Task: estimate the PBEsol result for orthorhombic NiRhRuTa (Pmmm, No. 47).
Answer: theoretical band gap 0.00 eV